Computed values

Within r²SCAN+rVV10 shifted to the HSE06 gap, CuBrCl4 [C2/c] is found to have an absorption coefficient at 589 nm from direct transitions of 22 per μm and an ideal solar cell efficiency for a 0.5 μm thick absorber with direct absorption only of 31.2 %.

BaCoF4 [I4/mcm] was studied in DFT-HSE06, where its theoretical lowest direct bandgap equals 4.79 eV.

Within DFT-r2SCAN, TiAu2Zn6 [C2/m] is found to have an electric field gradient (EFG) Vzz at gold nuclei of 17.5 ×10²¹ V/m² and an Au-site field-gradient asymmetry parameter of 0.19.

Within DFT-r2SCAN, Sr2MgPd4Sb3 [P-4m2] is found to have a B/G of 3.90.

Within r²SCAN + spin-orbit coupling, Ni5Pt4Au [P4/mmm] is found to have a MAE/V of 1.74 MJ/m³, a magnetic anisotropy ΔE of 0.29 meV per magnetic atom, an anisotropy field of 8.5 T, a κ (magnetic hardness) of 2.87 and an upper bound on (BH)_max of 53 kJ/m³.

Zn4P6ON12 [I-43m] (temp. 300 K) was studied in DFT-r2SCAN, where its upper cut-off frequency enclosing 50% of the integrated spectral thermal conductivity κ(ω) for 100 nm grains equals 97 1/cm and its upper cut-off frequency enclosing 90% of the integrated spectral thermal conductivity κ(ω) for 100 nm grains equals 437 1/cm.

Within r²SCAN+rVV10, the 197Au Mössbauer parameters of AuSiTe [C2/m] is found to have an Au Mössbauer ΔEQ of -3.53 mm/s, an electric field gradient (EFG) Vzz at gold nuclei of -29.2 ×10²¹ V/m² and an Au-site field-gradient asymmetry parameter of 0.95.

Within HSE06 + spin-orbit coupling, p-type conduction in CdC2H3PO3·H2O [Pmn2_1] is found to have a thermopower at 600 K for a doping level of 1e+18 cm⁻³ of 699 uV/K, a thermopower at 600 K for a doping level of 1e+19 cm⁻³ of 500 uV/K, a thermopower at 600 K for a doping level of 1e+20 cm⁻³ of 303 uV/K and a thermopower at 600 K for a doping level of 1e+21 cm⁻³ of 113 uV/K.

H in an interstitial position in BaZrN2 [P4/nmm] (in the growth regime where the defect forms most readily) was studied in r²SCAN with HSE06 band edges, where its defect formation energy with EF halfway between the VBM and CBM equals 0.10 eV.

The 193Ir Mössbauer spectrum of Ti6IrSn [Pm-3] was studied in DFT-r2SCAN, where its Ir Mössbauer ΔEQ equals 0.01 mm/s, its electric field gradient (EFG) Vzz at iridium nuclei equals 0.035 ×10²¹ V/m² and its Ir-site field-gradient asymmetry parameter equals 0.00.

Within r²SCAN+rVV10, the 121Sb Mössbauer parameters of NaSn3SbTe5 [R3m] is found to have an antimony nuclear quadrupole coupling e²Qq of -0.04 mm/s, an electric field gradient (EFG) Vzz at antimony nuclei of 0.091 ×10²¹ V/m² and a Sb-site field-gradient asymmetry parameter of 0.00.

Within DFT-r2SCAN, VCr4Mn5 [P4/mmm] (remark: may be wrong, to judge by measurements) is found to have a quadratic spin-wave dispersion coefficient of 6640 meV Å² and an exchange stiffness coefficient of 61 pJ/m.

The 119Sn Mössbauer parameters of Ca4PdSn [C2/c] was studied in DFT-r2SCAN, where its isomeric shift of Sn referred to CaSnO3 or SnO2 equals 1.91 mm/s, its Sn Mössbauer ΔEQ equals -1.20 mm/s, its electric field gradient (EFG) Vzz at tin nuclei equals 14.5 ×10²¹ V/m² and its Sn-site field-gradient asymmetry parameter equals 0.01.

As2SeS2 [P2_1/c] was studied in HSE06 + spin-orbit coupling, where its intrinsic thermopower along the second most conductive direction at 900 K equals -95 uV/K and its intrinsic S at T = 900 K along the principal axis with the smallest σ equals -5 uV/K.

Within HSE06 + spin-orbit coupling, AgCuCdSnSe4 [I-4] is found to have an intrinsic a-axis conductivity normalised by the relaxation time τ at room temperature of 1.9e-05 ×10¹⁸ per Ω m s, an intrinsic a-axis conductivity normalised by the relaxation time τ at 600 K of 0.014 ×10¹⁸ per Ω m s, an intrinsic a-axis conductivity normalised by the relaxation time τ at 900 K of 0.17 ×10¹⁸ per Ω m s, an undoped electrical conductivity over relaxation time along the c axis at room temperature of 1.5e-05 ×10¹⁸ per Ω m s, an undoped electrical conductivity over relaxation time along the c axis at 600 K of 0.012 ×10¹⁸ per Ω m s and an undoped electrical conductivity over relaxation time along the c axis at 900 K of 0.14 ×10¹⁸ per Ω m s.

Within DFT-r2SCAN, Y3Mg3PtCuAu [P-6] is found to have an electric field gradient (EFG) Vzz at platinum nuclei of 25.7 ×10²¹ V/m² and a Pt-site field-gradient asymmetry parameter of 0.00.

Within r²SCAN + spin-orbit coupling, Mn2AuGe2 [Pmma] is found to have a MAE/V of 0.77 MJ/m³, a magnetic anisotropy ΔE of 0.20 meV per magnetic atom, an anisotropy field of 4.3 T, a κ (magnetic hardness) of 2.21 and an upper bound on (BH)_max of 39 kJ/m³.

LaIrSiH [P4/nmm] was studied in DFT-r2SCAN, where its electric field gradient (EFG) Vzz at iridium nuclei equals 2.24 ×10²¹ V/m² and its Ir-site field-gradient asymmetry parameter equals 0.00.

Within DFT-r2SCAN, CaPt6CuB2 [P6/mmm] is found to have an absolute value of eQV_zz/h at the boron nucleus of 0.174 MHz and a position of the highest-frequency peak in the boron NQR spectrum of 0.087 MHz.

The 197Au Mössbauer parameters of Sr2CuAuSb2 [P-6m2] was studied in r²SCAN+rVV10, where its Au Mössbauer ΔEQ equals 4.84 mm/s, its electric field gradient (EFG) Vzz at gold nuclei equals 45.6 ×10²¹ V/m² and its Au-site field-gradient asymmetry parameter equals 0.00.

Within HSE06 + spin-orbit coupling, p-type conduction in Zn4InGaO7 [P6_3/mmc] is found to have a thermopower at 600 K for a doping level of 1e+18 cm⁻³ of 745 uV/K, a thermopower at 600 K for a doping level of 1e+19 cm⁻³ of 546 uV/K, a thermopower at 600 K for a doping level of 1e+20 cm⁻³ of 348 uV/K and a thermopower at 600 K for a doping level of 1e+21 cm⁻³ of 152 uV/K.

PO2F [P2_12_12_1] was studied in r²SCAN+rVV10, where its single-axis rms displacement u_rms (P, 298 K) equals 0.102 angstrom, its single-axis rms displacement u_rms (O, 298 K) equals 0.141 angstrom and its single-axis rms displacement u_rms (F, 298 K) equals 0.139 angstrom.

A N atom occupying a S lattice site in černýite (Cu2CdSnS4) was studied in DD-RSH-CAM, where its ε(0/−1) − Ev equals 1.30 eV and its Ec − ε(0/−1) equals 0.38 eV.

LaAuN [P4/nmm] was studied in DFT-r2SCAN, where its electric field gradient (EFG) Vzz at gold nuclei equals -26.3 ×10²¹ V/m² and its Au-site field-gradient asymmetry parameter equals 0.00.

Within DFT-r2SCAN, BaPt4Ga4 [P4_2/nmc] is found to have an electric field gradient (EFG) Vzz at platinum nuclei of -23.8 ×10²¹ V/m² and a Pt-site field-gradient asymmetry parameter of 0.41.

Rb2AuAs [Cmcm] was studied in r²SCAN+rVV10, where its electric field gradient (EFG) Vzz at gold nuclei equals -51.9 ×10²¹ V/m² and its Au-site field-gradient asymmetry parameter equals 0.05.

A F atom occupying a Te lattice site in As2TeSe2 [C2/m] was studied in DD-RSH-CAM, where its ε(+1/−1) − Ev equals 0.73 eV and its Ec − ε(+1/−1) equals 0.18 eV.

Within DFT-r2SCAN, MgIr2Ga3 [Cmmm] is found to have an electric field gradient (EFG) Vzz at iridium nuclei of -10.4 ×10²¹ V/m² and an Ir-site field-gradient asymmetry parameter of 0.10.

Within DFT-HSE06, antisite Cu on the In sublattice in chalcopyrite CuInS2 is found to have an ε(0/−1) − Ev of 0.19 eV, an Ec − ε(0/−1) of 1.00 eV, an ε(−1/−2) − Ev of 0.87 eV and an Ec − ε(−1/−2) of 0.32 eV.

Within r²SCAN + spin-orbit coupling, ZrMnC [P-62m] is found to have a μ_orb of Zr (spins ∥ c) of -0.009 Bohr magnetons, a μ_orb of Mn (spins ∥ c) of 0.004 Bohr magnetons, an orbital contribution to the Zr magnetic moment with spins oriented along the a axis of -0.008 Bohr magnetons and an orbital contribution to the Mn magnetic moment with spins oriented along the a axis of 0.002 Bohr magnetons.

Within r²SCAN+rVV10, NbAs(001) with a CuAl(11-2) overlayer (remark: the work of separation and contact potential missed their lab checks) is found to have an ideal work of separation of 1.63 J/m^2 and a ΔΦ (film relative to the substrate) of -0.12 eV.

IrTe2/BiOI monolayer was studied in r²SCAN+rVV10 with HSE06 band edges (remark: this method failed a lab check: a barrier's change between two contacts, against spectra), where its electron barrier height equals -0.055 eV and its hole barrier height equals 1.998 eV.